DFT results

Formula	Symmetry	Functional	Result
Rb2SrCd2Te4	C2/m	r2SCAN+rVV10 shifted to the HSE06 gap	refractive index at 589 nm (at 22° from c) 2.58; refractive index at 589 nm (along b) 2.61; refractive index at 589 nm (at 42° from a) 2.62
La2YInO6	P21/c	r2SCAN shifted to the HSE06 gap	refractive index at 589 nm (nearly perpendicular to the ab plane) 2.01; refractive index at 589 nm (along b) 2.05; refractive index at 589 nm (at 5° from a) 2.06
CsNaS	P4/nmm	r2SCAN+rVV10 shifted to the HSE06 gap	refractive index at 589 nm (across c) 1.97; refractive index at 589 nm (along c) 1.99
C₁₃H₁₂AlCl₃N₂	P-1	r2SCAN+rVV10 shifted to the HSE06 gap	refractive index at 589 nm (at 17° from c) 1.68; refractive index at 589 nm (at 12° from a) 1.76; refractive index at 589 nm (at 32° from b) 1.96